DFT results

Q: What does r²SCAN give for Ca$_2$RhAgGa (Imm2, #44) (in the unit cell of Ca$_2$RhCuGa)?
A: The density of states within about 0.2 eV of the Fermi energy is 0.433 states/eV per atom.

Task: estimate the optB88-vdW result for Ta2Al3Si (Fmmm).
Answer: density of states within about 0.2 eV of the Fermi energy 0.320 states/eV per atom

Task: estimate the r²SCAN+D3(BJ)-ATM result for fcc copper (-1% uniaxial deformation along [001]).
Answer: density of states within about 0.2 eV of the Fermi energy 0.283 states/eV per atom, Fermi velocity averaged over the Fermi surface 11.45 10⁵ m/s, ħω_p (directional average) 9.328 eV, Drude ħω_p (ab-plane component) 9.329 eV, intraband plasma energy for polarisation parallel to the c axis 9.326 eV and bulk resistivity × MFP, directional mean 6.502 10⁻¹⁶ Ω m²
When unstrained Cu (Fm-3m) is measured, the plasma energy is 8.9 eV, the plasma energy is 8.76 eV (Drude fit to optical data) and the plasma energy is 8.4 eV (300 K, infrared Drude fit).

Task: estimate the GGA-PBEsol result for V$_2$FePd$_5$ (I4/mmm, #139) (in the unit cell of Co$_2$FePd$_5$).
Answer: density of states within about 0.2 eV of the Fermi energy 1.016 states/eV per atom, spin polarization around the Fermi energy -19.80 % and largest local spin magnetic moment μ$_{spin}$ 3.196 μB

Task: estimate the HSEsol result for Sc3GaN (Pm-3m).
Answer: density of states within about 0.2 eV of the Fermi energy 0.358 states/eV per atom

Q: What does SCAN+rVV10 give for TiMoS$_2$Te$_2$ (P3m1, #156) (under +1.5% shear between [11$\bar{2}$0] and [0001])?
A: The density of states within about 0.2 eV of the Fermi energy is 0.253 states/eV per atom, the E$_{strain}$ is -0.381 meV atom⁻¹ and the shear stress component is 0.113 GPa.

Task: estimate the LDA result for ZrTiMoLi (F$\bar{4}$3m, #216).
Answer: density of states within about 0.2 eV of the Fermi energy 0.700 states/eV per atom and Fermi velocity averaged over the Fermi surface 3.947 10⁵ m/s

Q: What does OFR2 give for MnRhCoSi (F$\bar{4}$3m, #216)?
A: The density of states within about 0.2 eV of the Fermi energy is 0.249 states/eV per atom, the Fermi velocity averaged over the Fermi surface is 6.393 10⁵ m/s, the spin polarization around the Fermi energy is 99.82 % and the largest local spin magnetic moment μ$_{spin}$ is 3.360 μB.

Q: What does MS-PBEl give for Ta$_3$PtN (Pmmm, #47)?
A: The density of states within about 0.2 eV of the Fermi energy is 0.644 states/eV per atom.

Task: estimate the HSE result for Ta$_3$GaC (Cmcm, #63).
Answer: density of states within about 0.2 eV of the Fermi energy 0.270 states/eV per atom

Task: estimate the LDA result for silver aluminum ditelluride (AgAlTe$_2$) (Pmn2$_1$, #31) (ε$_{biax}$ = +1.6% in the (100) plane).
Answer: density of states within about 0.2 eV of the Fermi energy 0.027 states/eV per atom, E$_{strain}$ 3.558 meV atom⁻¹ and average in-plane normal stress (+ tensile, − compressive) 1.211 GPa

Task: estimate the AM05 result for LaScPt$_2$Zn (I$\bar{4}$m2, #119) (ε$_{biax}$ = +3% in the (001) plane).
Answer: density of states within about 0.2 eV of the Fermi energy 0.748 states/eV per atom, E$_{strain}$ 13.13 meV atom⁻¹ and average in-plane normal stress (+ tensile, − compressive) 3.343 GPa